At the r2SCAN meta-GGA level, an O atom (neighbours Zn at 1.94 Å (which has 4 O), Zn at 2.05 Å (5 O), In at 2.18 Å (5 O), In at 2.24 Å (6 O)) in In-Zn-O in the amorphous phase (In:Zn at. ratio 1:2) (defect-free, melt-quenched sample 5) (remark: not checked against measurements; a learned potential made the glass) shows an O 1s binding energy shift without final-state effects, relative to the O average in the defect-free film of -0.08 eV. According to r²SCAN ΔSCF on HSE06 geometries, a Si atom (bonded to 1 O at 1.55 Å and 3 Si at 2.36 to 2.41 Å; 1.5 Å from the defect's centre; 0.7 Å into the Si from the interface) at an O dangling bond (backed by one Si) (charge -1; 0.8 Å into the amorphous SiO2 from the interface) in a stack of SiO2/Si(111) stack (structure 2) (remark: atoms' shifts narrowly missed their lab check; one small model of the interface; the frozen core made Si's shifts 12% too large in test molecules) has a ΔBE (Si 2p, same atom, with defect minus without) of -1.46 eV. According to B3LYP-D4/C-PCM with 12 explicit outer waters, [Co(NO3)3(H2O)3]⁻ in aqueous solution (octahedral, quartet, ligand bound by 3 O; ligand, in any protonation state: nitrate) has a mean Co–O_ligand bond distance of 2.166 Å, a d_avg(Co–OH₂) of 2.085 Å, a count of donated hydrogen bonds to outer-sphere water of 3 and a hydrogen-bond number N_HB (donor: outer waters, acceptor: solute) of 9. According to r2SCAN meta-GGA, an O atom (bonded to 3 In; 3.05 Å from the defect) at an O vacancy holding one H (charge +1; as H on metal; the missing O was bonded to 4 In; nearest metals In at 2.1 Å, In at 2.3 Å, In at 2.3 Å, In at 2.5 Å and In at 3.1 Å) in a-InGaZnO (In:Ga:Zn = 3:1:1) (remark: such values missed their lab check; a learned potential made the glass) has a C_Q (e²qQ/h) of ¹⁷O of 4.24 MHz and an EFG asymmetry parameter η of 0.17. At the HSE06 hybrid DFT level, the Sc(Hf)–La(Hf) center in ordered Hf0.5Zr0.5O2 in Pc, No. 7 (polar orthorhombic phase, Hf and Zr in alternate (001) planes, charge -1, spin 1/2, about C1 symmetry, nucleus: Zr with 7 O at 2.03 to 2.30 Å, 3.96 Å from the atom with the most spin) (remark: this charge is never the stable one; the isotropic part is numerically unsure by about 3 MHz; the isotropic part lacks core polarization) shows a zirconium-91 principal hyperfine coupling (smallest in magnitude) of -13.7 MHz, a zirconium-91 principal hyperfine coupling (intermediate in magnitude) of -14.1 MHz and a largest-magnitude principal value of the ⁹¹Zr hyperfine tensor of -30.2 MHz. According to r2SCAN meta-GGA, an In atom (bonded to 6 O; 3.38 Å from the defect) at an O vacancy holding two H (charge 0; as two H on metals; the missing O was bonded to 4 In; nearest metals In at 2.2 Å, In at 2.2 Å, In at 2.3 Å, In at 2.4 Å and Ga at 3.7 Å) in In-Ga-O in the amorphous phase (In:Ga at. ratio 2:1) (remark: not checked against measurements; a learned potential made the glass; with the core hole its sign may differ) has an In 1s binding energy shift without final-state effects, relative to the In average in the defect-free film of -0.19 eV and an initial-state In 1s core-level shift (CLS) from the same atom's binding energy in the pristine structure of 0.10 eV. At the DD-PBE0 on r²SCAN geometries level, Ir_i in amorphous GeS2 (in the 0 charge state, mean over the most stable site of each cell) (remark: not checked against measurements; a learned potential made the glass; the guest binds to a flaw of the glass in some cells) shows an insertion energy relative to an isolated Ir atom of -6.64 eV. At the r²SCAN+rVV10//rev-vdW-DF2 level, CH3 adsorbed on Si-terminated NbSi2(10-12) precovered with 3.9 Cl per nm² (1.53 nm² cell) (remark: the same calculation in rev-vdW-DF2 missed its lab check on clean surfaces) shows an adsorption energy E_ads (negative = bound) of -2.43 eV and a change in adsorbate binding energy from the clean surface (positive = weakened, negative = strengthened) of 0.09 eV. According to harmonic transition-state theory on RPBE//rev-vdW-DF2, the reaction Co(iPr-dad)2* → Co(CH3CH(CH3)NCHCNCH(CH3)CH3)(iPr-dad)* + H* on Co/Si-terminated CoSi(100) precovered with 10.2 H per nm² (1.56 nm² cell, iPr-dad: 1,4-diisopropyl-1,4-diazabutadiene) (remark: may be too fast, as any rise to the separated fragments isn't counted; the reactant is unbound in this method, so this means little) has a log₁₀ of the forward rate constant k_f (s⁻¹) at 200 °C of -10.7, a log₁₀ of the forward rate constant k_f (s⁻¹) at 300 °C of -6.7 and a log₁₀ of the forward rate constant k_f (s⁻¹) at 400 °C of -3.8. According to r²SCAN ΔSCF on r²SCAN+rVV10 geometries, a surface Zr atom (bonded to 6 O, and to O of the adsorbate; 1.3 Å below the adsorbate-free surface's top heavy atom) beside reacted dicobalt hexacarbonyl tert-butylacetylene (rearranged) on hydroxyl-covered monoclinic ZrO2(-111) with a bridging OH density of 4.5 × 10¹⁴ cm⁻² (at a coverage of 0.75/nm²) (remark: its lab check passed, but had no case like this; other products may be lower; less sure for a transition metal in a compound) has a Zr 3d5/2 chemical shift referenced to the substrate's own Zr 3d5/2 line of 0.10 eV, a Zr 3d5/2 core-level shift excluding final-state screening, relative to the same line of the substrate of 0.14 eV and a core-hole screening contribution to the Zr 3d5/2 BE shift relative to the substrate signal of -0.04 eV. According to harmonic transition-state theory on rev-vdW-DF2, the reaction chd* → cyclo[CH2CHCHCHCHCH]* + H* on Mo(110) precovered with 2.3 (Cp) per nm² (1.75 nm² cell, chd: 1,3-cyclohexadiene) (remark: this method missed its lab check on clean surfaces' barriers; any barrier to entering the layer is left out; may be too fast, as any rise to the separated fragments isn't counted) has a log10 γ (reaction probability per gas-phase collision with the surface, no blocking by the layer, 300 °C) of 0.0. At the r²SCAN+rVV10 level, the reaction Hf* + F* + H2(g) → HfH* + HF(g) at a top Hf atom (originally bonded to 6 F) on HfF4(-111) (simulation cell with a 1.78 nm² cross-section parallel to the surface) (remark: not checked against measurements) shows a reaction energy of ligand uptake of 2.12 eV. According to r2SCAN meta-GGA, a Zn atom (bonded to 4 O; 2.33 Å from the defect) at interstitial H (charge +1; as a hydroxyl; nearest metals Zn at 2.3 Å, In at 2.5 Å, In at 2.5 Å, In at 2.7 Å and In at 2.8 Å) in In-Zn-O in the amorphous phase (In:Zn at. ratio 1:3) (remark: such values missed their lab check; a learned potential made the glass) has a nuclear quadrupole coupling constant C_Q of ⁶⁷Zn of -17.1 MHz and an EFG asymmetry parameter η of 0.52. At the HSE06 hybrid DFT level, Pt(Ti) in rutile titania in P4_2/mnm, No. 136 (spin magnetic moments of 0 and 1 μB in charge states 0 and -1, respectively) (remark: depends on the cell's size; from an extrapolated curve; such values missed their lab check) shows an energy released on relaxing charge state -1 from the equilibrium geometry of charge state 0 to its own of 0.60 eV and a dimensionless Huang–Rhys coupling constant S for the defect relaxing in charge state -1 from its charge 0 geometry of 16. At the r²SCAN+rVV10 level, zinc blende ZnO with La on 12.5% of the cation sites and compensating vacancies on 6.25% of the cation sites (stress-free, one quasi-random Zn39La6O48 cell) shows a volume per cation of 24.30 Å3. According to optB86b-vdW on r²SCAN geometries, Fe migration by the vacancy mechanism in Mo2C in Pbcn (on Mo's site, paired with a vacancy of Mo, axes a < c < b) (remark: the same calculation in r2SCAN missed its lab check) has an activation energy of diffusion at a fixed vacancy concentration of 2.23 eV.